Formula & Symmetry & Case & Method & Remark & Directionally averaged tensile surface stress [N/m] \\
\hline
Ti$_{3}$O & P312 & (0001) facet, terminated by half a layer of O, with 3 Ti beneath & r2SCAN & - & 0.6 \\
CsNdTe2 & R-3m & (10-14) surface, ending in Te over CsNd & r2SCAN+rVV10 & 4f levels left out & 0.3 \\
FeTaTe$_{3}$ & P2$_{1}$/m & (20$\bar{1}$) facet, Te-terminated, with Ta, Te and Fe beneath & r2SCAN+rVV10 & - & 0.3 \\
TmZnSn$_{2}$ & P4/nmm & (001) facet, terminated by half a layer of Sn, with Tm beneath & r2SCAN & - & -0.1 \\
lisiguangite (BiCuPtS$_{3}$) & - & (001) facet, Cu-terminated, with 2 S beneath & r2SCAN & - & 0.5 \\
MoB$_{3}$ & R$\bar{3}$m & (0001) facet, terminated by half a layer of Mo, with 3 B beneath & r2SCAN & - & -0.3 \\
Pd21Ge8 & I41/a & (110) surface, ending in Pd over Ge & r2SCAN & - & 1.8 \\
Ti8Al4CN3 & P-3m1 & (10-10) surface, ending in 2 Al (out of Ti4Al2) over 4 Ti (out of Ti4Al2) and CN3 & r2SCAN & - & 1.5 \\
Co$_{2}$TaAl & Fm$\bar{3}$m & (100) facet, terminated by half a layer of Co, with TaAl beneath & r2SCAN & - & 3.0 \\
Sc2Rh5ZnB2 & P4/mbm & (110) surface, ending in half a plane of Zn over ScRh2 & r2SCAN & - & 1.8 \\
Rb2TiBr6 & Fm-3m & (111) surface, ending in RbBr3 over Ti & r2SCAN+rVV10 & - & 0.1 \\
Sc4AsSe4 & I4/m & (110) surface, ending in Se over Sc and Se & r2SCAN & - & 1.5 \\
NbRh2 & Cmmm & (001) surface, ending in half a plane of Nb2Rh over 3 Rh & r2SCAN & - & 0.9 \\
TbRhIn & P-62m & (10-10) surface, ending in Tb over Rh & r2SCAN & - & 0.8 \\
Au$_{2}$P$_{3}$ & C2/m & (010) facet, terminated by half a layer of Au, with 2 P beneath & r2SCAN & - & 0.1 \\
Y$_{3}$Ir$_{2}$Ge$_{3}$ & Cmcm & (100) facet, Y$_{3}$Ir$_{2}$Ge$_{3}$-terminated, with Y$_{3}$Ir$_{2}$Ge$_{3}$ beneath & r2SCAN & - & 2.0 \\
Fe$_{5}$Ge & P$\bar{3}$m1 & (10$\bar{1}$1) facet, terminated by half a layer of Fe, with Fe$_{2}$Ge beneath & r2SCAN & - & 2.3 \\
La$_{6}$PtSn$_{2}$ & P$\bar{6}$2m & (10$\bar{1}$0) facet, terminated by half a layer of La$_{2}$Pt, with La beneath & r2SCAN & - & 0.3 \\
ReAl6 & Cmcm & (111) surface, ending in Al over Al and 2 Al & r2SCAN & - & 1.1 \\
Pt$_{4}$B$_{3}$ & C2/c & (110) facet, B-terminated, with Pt and PtB beneath & r2SCAN & - & 2.3 \\
Ag$_{2}$Cr$_{2}$O$_{7}$ & P$\bar{1}$ & (10$\bar{1}$) facet, O-terminated, with O and CrO beneath & r2SCAN & - & 0.7 \\
Ag$_{2}$Mg$_{2}$SeO$_{6}$ & C2/m & (010) facet, AgMg-terminated, with 2 O beneath & r2SCAN & - & 1.3 \\
TlSe-type TlS & - & (100) facet, S-terminated, with 2 Tl beneath & r2SCAN+rVV10 & - & 0.1 \\
BaAg$_{2}$SnSe$_{4}$ & I222 & (001) facet, AgSe$_{2}$-terminated, with BaSn beneath & r2SCAN+rVV10 & - & 0.8 \\